DFT results

Task: estimate the GGA-PBEsol result for AuNiPdSn (P3m1) (-2.4% biaxial strain in the (11-20) plane) (remark: doubtful).
Answer: shortest Ni–X distance (X in the first shell) 2.477 Å

Q: What does GGA-PBEsol give for Pt2Ni2GeSi3 (Pm)?
A: The shortest Ni–X distance (X in the first shell) is 2.284 Å and the largest Ni–ligand distance in the first coordination shell is 2.929 Å.

Q: What does GGA-PBEsol give for Pt3Ni5Ge3Si5 (Pm)?
A: The shortest Ni–X distance (X in the first shell) is 2.238 Å and the largest Ni–ligand distance in the first coordination shell is 2.991 Å.

Task: estimate the GGA-PBEsol result for Ti4Ni4GeSi3 (Pm).
Answer: shortest Ni–X distance (X in the first shell) 2.271 Å and largest Ni–ligand distance in the first coordination shell 2.914 Å

Task: estimate the GGA-PBEsol result for Pt2NiCu3 (Cm).
Answer: shortest Ni–X distance (X in the first shell) 2.529 Å and largest Ni–ligand distance in the first coordination shell 2.778 Å

Q: What does GGA-PBEsol give for Ni2GeSi (P21/m)?
A: The shortest Ni–X distance (X in the first shell) is 2.263 Å and the largest Ni–ligand distance in the first coordination shell is 2.782 Å.

Task: estimate the GGA-PBE result for Ni4Hg3Sn3 (P2/m).
Answer: shortest Ni–X distance (X in the first shell) 2.650 Å and largest Ni–ligand distance in the first coordination shell 2.986 Å

Task: estimate the GGA-PBEsol result for Pt2Ni2SiGe3 (Pm).
Answer: shortest Ni–X distance (X in the first shell) 2.336 Å and largest Ni–ligand distance in the first coordination shell 3.004 Å

Q: What does GGA-PBEsol give for PtCoNi2Ge2Si2 (Pm)?
A: The shortest Ni–X distance (X in the first shell) is 2.274 Å and the largest Ni–ligand distance in the first coordination shell is 2.809 Å.

Task: estimate the GGA-PBE result for TiWNi2Si4 (P2/m).
Answer: shortest Ni–X distance (X in the first shell) 2.347 Å and largest Ni–ligand distance in the first coordination shell 2.471 Å

Task: estimate the r²SCAN result for CoPtNi2Si4 (Pm).
Answer: shortest Ni–X distance (X in the first shell) 2.238 Å and largest Ni–ligand distance in the first coordination shell 2.781 Å

Q: What does GGA-PBEsol give for NiSbSe4 (P2/m)?
A: The shortest Ni–X distance (X in the first shell) is 2.419 Å and the largest Ni–ligand distance in the first coordination shell is 2.474 Å.

Q: What does GGA-PBEsol give for Ni2Cu3 (C2/m)?
A: The shortest Ni–X distance (X in the first shell) is 2.439 Å and the largest Ni–ligand distance in the first coordination shell is 2.516 Å.